At the r2SCAN + spin-orbit coupling level, tetragonal LiCdInF6 (P42nm) shows a valence spin splitting of 0.00 meV and a conduction spin splitting of 0.00 meV.